| crystal | system | functional | remark | result |
|---|---|---|---|---|
| Ga2O3(01-12) [R-3c]/FeP2(010) [Pnnm] interface | - | r2SCAN+rVV10 | - | work of separation (WoS) 1.57 J/m²; minimum interfacial distance 2.22 angstrom; interface dipole Δ -0.39 eV |
| As(0001) [R-3m]/HfO2(10-1) [P21/c] interface | - | r2SCAN+rVV10 | this method failed a lab check: work of separation | work of separation (WoS) 0.55 J/m² |
| In0.75Al0.25As0.375P0.625–Al0.125In0.875P heterointerface, (001) orientation, at the in-plane lattice constant of InP | - | HSE06 with spin–orbit coupling | - | conduction band offset ΔE_c (positive if lower in In0.75Al0.25As0.375P0.625) 0.012 eV; valence band offset ΔE_v (positive if lower in Al0.125In0.875P) 0.119 eV; theoretical band gap of In0.75Al0.25As0.375P0.625 1.443 eV; theoretical band gap of Al0.125In0.875P 1.573 eV |
| GaAs0.1875Sb0.8125/InAs0.8125Sb0.1875 on InAs(001) | - | HSE06 with spin–orbit coupling | - | conduction band offset ΔE_c (positive if lower in GaAs0.1875Sb0.8125) -0.609 eV; valence band offset ΔE_v (positive if lower in InAs0.8125Sb0.1875) 0.299 eV; theoretical band gap of GaAs0.1875Sb0.8125 0.422 eV; theoretical band gap of InAs0.8125Sb0.1875 0.112 eV |
| R-3m As(0001) on C2/c Ta2O5(110) | - | r2SCAN+rVV10 | - | minimum interfacial distance 2.78 angstrom; interface dipole Δ -0.71 eV |
| Nb4AlC3(0001) [P63/mmc] on a GdInO3(11-20) [P63cm] substrate | - | r2SCAN+rVV10 with HSE06 band edges | this method failed a lab check: a barrier's change between two metals on one substrate; 4f levels left out | Φ_Bn 0.20 eV; Φ_Bp 3.34 eV |
| MgTe2(100) [Pa-3]/ZrO2(001) [P42/nmc] interface | - | r2SCAN+rVV10 | - | work of separation (WoS) 0.65 J/m²; minimum interfacial distance 2.05 angstrom; interface dipole Δ 0.36 eV |
| Er3Si5/Si(110), with segregated Sr | - | r2SCAN meta-GGA | - | interface energy 0.25 J/m² |
| Ti6O(10-10) [P-31c]/IrO2(101) [P42/mnm] interface | - | r2SCAN+rVV10 | - | work of separation (WoS) 6.55 J/m²; minimum interfacial distance 1.89 angstrom; ΔΦ (Ti6O relative to IrO2) -2.12 eV |
| Pt3Sn(111) on HfO2(210) (polar orthorhombic hafnia structure) | - | r2SCAN+rVV10 | - | vertical distance across the interface 2.07 angstrom |
| Ir2Si(001) [Pnma]/CaCd2As2(0001) [P-3m1] interface | - | r2SCAN+rVV10 | this method failed a lab check: work of separation | work of separation (WoS) 1.92 J/m² |
| P4/mmm FeNi(100) on Fd-3m CoCr2O4(110) | - | r2SCAN+rVV10 with HSE06 band edges | this method failed a lab check: a barrier's change between two metals on one substrate | Φ_Bn 1.80 eV; Φ_Bp 2.05 eV |
| BaHf0.25Zr0.75O3–Sr0.5Ba0.5HfO3 heterointerface, (001) orientation, at the in-plane lattice constant of BaHf0.25Zr0.75O3 | - | a dielectric-dependent hybrid with spin–orbit coupling | - | valence band offset ΔE_v (positive if lower in Sr0.5Ba0.5HfO3) 0.099 eV; theoretical band gap of BaHf0.25Zr0.75O3 5.263 eV; theoretical band gap of Sr0.5Ba0.5HfO3 5.925 eV |
| Pt in place of Sc at the interface of ScSi(010) on Si(001) | 1.69×10¹⁴ per cm² | HSE06 hybrid DFT | another sort of site lies lower; an idealized interface; the same calculation in r2SCAN failed its lab check | substitutional impurity energy in the second atomic plane of silicon, referenced to the principal interface site -0.28 eV; energy with respect to the main interfacial site when replacing scandium in the first atomic layer of ScSi 0.00 eV; site energy when replacing scandium in the interior of ScSi, with the main interface site taken as zero 0.91 eV |
| crystalline ScTiN2 deposited on HfO2, with 7 O/nm² at the interface | - | r2SCAN meta-GGA | a learned potential made the glass | vacuum work function of the electrode cleaved from the insulator 5.329 eV |
| Si→Al substitution at the TiN(001)/Si(001) junction interface | 1.35×10¹⁴/cm² | HSE06 hybrid DFT | an idealized interface; the same calculation in r2SCAN failed its lab check | relative energy when substituting for Si in the bulk-like region of Si (main interface site = 0) 1.91 eV; substitutional impurity energy in the third atomic plane of silicon, referenced to the principal interface site 1.17 eV; E(Si site, 1st atomic layer of Si) − E(main interface site) 0.00 eV |
| Nb3La deposited on Al2O3 | - | r2SCAN meta-GGA | a learned potential made the glass; this method failed a lab check: effective work function on HfO₂ | effective work function 3.416 eV |
| Hf3Ge(100) [P42/n]/WO3(001) [P4/nmm] interface | - | r2SCAN+rVV10 | - | minimum interfacial distance 2.07 angstrom; interface dipole Δ -2.45 eV |
| Ti2Cu3/AlAs(110) | - | r2SCAN with HSE06 band edges | this method failed its lab check | Φ_Bn 0.62 eV; Φ_Bp 1.38 eV |
| single-layer MoSe2 contacted by Sc(10-10) | - | r2SCAN+rVV10 | the sheet didn't stay whole | rigid work of separation 3.742 J/m²; out-of-plane spacing between the 2D layer and the electrode 1.64 angstrom; contact work function 3.674 eV; vacuum level shift on adding the 2D layer 1.061 eV |
| HfGe2/SiGe(100) | - | r2SCAN with HSE06 band edges | - | Φ_Bn 0.58 eV; Φ_Bp 0.45 eV |
| Ir(111) on ZnAl2O4(001) (spinel structure) | - | r2SCAN+rVV10 | - | vertical distance across the interface 1.96 angstrom |
| Ti3Al(0001) [P63/mmc] on a CaZn2As2(0001) [P-3m1] substrate | - | r2SCAN+rVV10 with HSE06 band edges | this method failed a lab check: a barrier's change between two metals on one substrate | Φ_Bn 0.73 eV; Φ_Bp 0.49 eV |
| film of CdSe(110) [F-43m] on InAs(110) [F-43m], lattice match 2 | - | r2SCAN+rVV10 with dielectric-dependent hybrid r2SCAN band edges | this method missed its lab check | valence band offset ΔE_v (positive if lower in InAs) -1.10 eV; conduction band offset ΔE_c (positive if lower in InAs) 0.36 eV |